First-principles data

r²SCAN gives Sc$_{11}$Pd$_{4}$Zn$_{9}$ (Cmmm) a theoretical bandgap of 0.00 eV.

r²SCAN predicts that Sr$_{2}$MgNi$_{3}$Sn$_{4}$ (P-4m2) has a main component V$_{zz}$ of the EFG tensor at Sr of 2.65 ×10²¹ V/m², an asymmetry parameter of the electric field gradient at Sr of 0.28, a magnitude of the Sr quadrupole coupling constant of 19.5 MHz, a highest pure quadrupole resonance frequency of strontium of 3.24 MHz, a main component V$_{zz}$ of the EFG tensor at Mg of -0.26 ×10²¹ V/m² and an asymmetry parameter of the electric field gradient at Mg of 0.00.

r²SCAN+rVV10 shifted to the HSE06 gap predicts that C$_{26}$H$_{31}$NO$_{3}$ (P1) has a direct absorption edge (α = 1 μm⁻¹) of 5.40 eV, a theoretical blueshift of the absorption onset from the bandgap of 0.15 eV, a direct absorption edge (α = 10 μm⁻¹) of 5.72 eV, a direct-transition absorption coefficient α(589 nm) of 0.00 per μm and a η$_{max}$ of an ideal 0.5 μm thick solar cell (direct transitions only) of 0.0 %.

r²SCAN predicts that SrCrMnP$_{2}$ (I-4m2) has a Cr 3d PDOS per atom integrated over occupied states of 5.1, a Cr 3d-band center vs. E$_{F}$ (occupied states) of -2.31 eV, a Mn 3d PDOS per atom integrated over occupied states of 5.7, a Mn 3d-band center vs. E$_{F}$ (occupied states) of -3.16 eV, a P 3p PDOS per atom integrated over occupied states of 4.3 and a P 3p-band center vs. E$_{F}$ (occupied states) of -3.60 eV.

r²SCAN gives Ti$_{3}$Nb$_{2}$Pd (P4/mmm) a theoretical bandgap of 0.00 eV.

r²SCAN+rVV10 predicts that FrEuCl3 (P4/mbm) has an absolute value of the spin moment μ$_{S}$ at the Eu site (SOC included) of 6.82 Bohr magnetons and a total spin mag. moment incl. SO coupling of 6.98 μB per formula unit.

r²SCAN+rVV10 predicts that Cs2NaLiSe2 (Ibam) has a splitting of the top two valence bands of 0.00 eV.

r²SCAN predicts that Sc$_{2}$Pd$_{4}$In$_{3}$ (P-3m1) has an ε$_{2}$^inter(0.5 eV) of 48, an ε$_{2}$^inter(0.75 eV) of 26, an ε$_{2}$^inter(1 eV) of 28, an ε$_{2}$^inter(1.25 eV) of 28, an ε$_{2}$^inter(1.5 eV) of 18 and an ε$_{2}$^inter(2 eV) of 11.